DFT results

- SnGe4SSe4 in R3m, (11-20) surface, 7.9 Å film: HISS calculated minimum direct band gap 1.586 eV